[Stillinger-Weber (force field)] Hg2Zn5S7 (space group I-4m2): shear modulus (Hill average) = 21.73 GPa, Young's modulus (Hill average) = 59.49 GPa, elastic constant C11 = 112.9 GPa, elastic constant C12 = 53.54 GPa, elastic constant C13 = 61.75 GPa, elastic constant C33 = 100.3 GPa
[SevenNet-0+D3(BJ) (machine-learned potential)] ZnCdVN3 (space group Cm): shear modulus (Hill average) = 31.26 GPa, Young's modulus (Hill average) = 86.77 GPa, Poisson's ratio (Hill average) = 0.388, longitudinal speed of sound in a polycrystal = 5.390 km/s, transverse speed of sound in a polycrystal = 2.305 km/s, elastic Debye temperature = 332.1 K
[MACE-MPA-0 (machine-learned potential)] BaMoPO6 (space group P312): shear modulus (Hill average) = 40.05 GPa, Young's modulus (Hill average) = 105.6 GPa, elastic constant C11 = 219.9 GPa, elastic constant C12 = 120.8 GPa, elastic constant C13 = 39.26 GPa, elastic constant C33 = 117.1 GPa
[PET-OMat-S (machine-learned potential)] MnCo4Ga3 (space group P4/mmm): shear modulus (Hill average) = 74.37 GPa, Young's modulus (Hill average) = 195.1 GPa, elastic constant C11 = 228.8 GPa, elastic constant C12 = 142.6 GPa, elastic constant C13 = 145.9 GPa, elastic constant C33 = 227.2 GPa
[PET-OMAD-S (machine-learned potential)] ZrNbSi2Bi2 (space group P4mm): shear modulus (Hill average) = 73.32 GPa, Young's modulus (Hill average) = 180.4 GPa, elastic constant C11 = 181.0 GPa, elastic constant C12 = 90.00 GPa, elastic constant C13 = 70.14 GPa, elastic constant C33 = 181.5 GPa
[DFT (r2SCAN)] Y2Pt2O5 (space group P42/m): shear modulus (Hill average) = 50.96 GPa, Young's modulus (Hill average) = 138.4 GPa, elastic constant C11 = 229.1 GPa, elastic constant C12 = 109.0 GPa, elastic constant C13 = 119.4 GPa
[SevenNet-0 (machine-learned potential)] ZrRuFePb (space group F-43m): shear modulus (Hill average) = 17.07 GPa, Young's modulus (Hill average) = 49.43 GPa, elastic constant C11 = 157.9 GPa, elastic constant C12 = 155.9 GPa, elastic constant C44 = 52.26 GPa, Poisson's ratio (Hill average) = 0.447
[MACE-MPA-0 (machine-learned potential)] GdIn4 (space group P21/m): shear modulus (Hill average) = 19.12 GPa, Young's modulus (Hill average) = 50.07 GPa, Poisson's ratio (Hill average) = 0.309, longitudinal speed of sound in a polycrystal = 2.958 km/s, transverse speed of sound in a polycrystal = 1.554 km/s, elastic Debye temperature = 175.0 K